r²SCAN predicts that Ag_Si at the (112)[1-10] STGB in C11b MoSi2 (solute coverage 1.22 atoms/nm²) (remark: not checked against measurements) has a segregation energy at the most favourable site relative to the corresponding bulk MoSi2 site, negative if bound of -0.91 eV.